First-principles data

InAs (space group F-43m), in tension along [211], other stresses relaxed | r2SCAN (remark: not checked against measurements) | engineering strain at the peak of the tensile stress–strain curve: 20 %
SiCl4* dissociation into SiCl3* + Cl* on ScSi(010) (Sc/Si termination, c < a < b setting) | optB88-vdW//rev-vdW-DF2 (remark: the same calculation in rev-vdW-DF2 missed its lab check; it probably has a faster way to split; no saddle, as the path falls straight to the products; a reactant or product has no intact minimum) | barrier along the proposed path, relative to the gas-phase reactant: -0.53 eV
amorphous In-Ga-Zn oxide (In:Ga:Zn = 1:2:1), O atom (neighbours Ga at 1.82 Å (which has 4 O), Ga at 1.88 Å (4 O), Zn at 2.03 Å (5 O); 3.13 Å from the defect) at an O vacancy (charge 0; the missing O was bonded to 2 Ga and 1 Zn; nearest metals Ga at 1.6 Å, Ga at 1.9 Å, Zn at 2.6 Å, Ga at 3.0 Å and Ga at 3.1 Å) | HSE06 ΔSCF on r2SCAN geometries (remark: not checked against measurements; a learned potential made the glass) | ΔE_B(O 1s) with respect to the pristine-film O average: 0.17 eV
α-cristobalite SiO2(101) with 4.9 single silanols per nm², gain peak (mostly the bend of OH bonded to Al and Si) in the infrared difference spectrum (after less before, reacting groups only, field normal to the surface, 20 cm-1 line width) of the step O-SiMe3* + Al2Me6 → O-Al2Me5* + SiMe4 (earlier: SiMe3(NMe2) binds at O-H and loses NMe2 as HNMe2), 1.6 nm² cell | r2SCAN+rVV10 (remark: not checked against measurements; the product may have lower forms) | height-matched single-line IR intensity gained per simulation cell: 29 km/mol
a Ga dangling bond (backed by three As) near the interface of Al2O3 on In0.5Ga0.5As(110), 1.2 Å into the In0.5Ga0.5As from interface 1, the upper (110) face of In0.5Ga0.5As against Al2O3, total charge +1, reaction: Ga-H + H in a bond of the channel → bare Ga + H2 | r2SCAN (remark: one path at one site in one model; the bonds that change differ from those named; the reactants have a lower arrangement; not checked against measurements) | E(initial) − E(neutral DB) − E(H2, gas) − E(hole at In0.5Ga0.5As VBM): -0.09 eV
gas-phase dissociative electron attachment e⁻ + Si(GeH3)(NMe2)3 → Si(NMe2)3 + GeH3⁻ | r2SCAN-D4//ωB97X-D3(BJ) (remark: not checked against measurements) | thermodynamic threshold (T = 0 K): 1.39 eV
Sn/RuAl(110) (single adatom, bare surface) | RPBE (remark: the same calculation in r2SCAN+rVV10 missed its lab check on barriers) | activation energy for adatom hopping along the easiest direction: 0.636 eV
OH-terminated m-HfO2(-111) (terminal OH: 2.3 nm⁻², bridging OH: 2.3 nm⁻²), Si atom (in C4H11O3Si; bonded to 3 O, and to 2 O of the surface) of the adsorbed product of the step O-Si(OEt)3* + H2O → O-Si(OH)(OEt)2* + EtOH (earlier: Si(OEt)4 binds at O-H and loses OEt as EtOH), coverage 0.76 per nm² | r2SCAN ΔSCF on r2SCAN+rVV10 geometries (remark: its lab check passed, but had no case like this; the product may have lower forms) | BE(Si 2p3/2) relative to E_vac of the surface prior to adsorption (single-line experimental calibration): 107.25 eV
RuCp2 adsorbed on chlorinated α-Al2O3(0001), with 5.1 terminal Cl and 5.1 bridging OH per nm², coverage 0.73 per nm², intact | r2SCAN+rVV10 | q_ads (Bader, net): 0.00 e | adsorption-induced vacuum level shift: -0.07 eV
an O vacancy with added Cl near the interface of Al2O3 on Si(001), 0.2 Å into the amorphous Al2O3 from interface 1, the upper (001) face of Si against Al2O3 | HSE06 (remark: one site in one model) | total spin magnetic moment (q = 0): 1 μ_B | nearest-neighbor distance of the Cl atom, to Al, charge state 0: 2.186 Å | IAO charge on the chlorine atom (q = 0): -0.27 e | largest atomic Hirshfeld spin population, on Si, charge state 0: 0.42 μ_B
W2C (tungsten hemicarbide) (space group P-31m), Nb dissolved, rich limits set by the pure elements or spontaneous vacancies, ignoring other compounds | optB86b-vdW on r2SCAN geometries (remark: not checked against measurements) | equilibrium activation energy for diffusion by the interstitial mechanism, relative to its most stable site (W-rich limit): 7.81 eV | equilibrium activation energy for diffusion by the interstitial mechanism, relative to its most stable site (C-rich limit): 7.88 eV
BH2Cl* → BH2* + Cl* on Rh(100) | harmonic transition-state theory on r2SCAN+rVV10//rev-vdW-DF2 (remark: the same calculation in rev-vdW-DF2 missed its lab check on barriers) | log10(k_f/s⁻¹) at 200 °C: 12.8 | log10(k_f/s⁻¹) at 300 °C: 12.8 | log10(k_f/s⁻¹) at 400 °C: 12.8 | log10 of the reverse rate constant in s⁻¹ at 300 °C, per site at unit coverages: -1.7 | log10 of the reaction probability per gas-surface collision at 300 °C: 0.0